Computed values

Calculations on tetrakis(dimethylamido)hafnium adsorbed on a full inhibitor layer of 1-hexene (bound by BuCHCH2 → C6H11* + ½ H2; 3.4 per nm²) on W(110) (clean surface) (supercell area of 1.48 nm²) with r2SCAN+rVV10 yield a minimum N(molecule)–H(inhibitor) distance of 2.54 Å, a height of the precursor's Hf relative to the undisturbed layer's topmost non-H atom of 1.0 Å and a q<sub>Bader</sub> of the adsorbed molecule of 0.02 e.
Calculations on tetrakis(dimethylamido)hafnium adsorbed on a full inhibitor layer of aniline (bound by aniline → aniline*; 1.3 per nm²) on bare Ir(111) (1.59 nm² cell) with r2SCAN+rVV10 yield a minimum N(molecule)–H(inhibitor) distance of 2.01 Å, a height of the precursor's Hf relative to the undisturbed layer's topmost non-H atom of 2.5 Å and a q<sub>Bader</sub> of the adsorbed molecule of -0.03 e.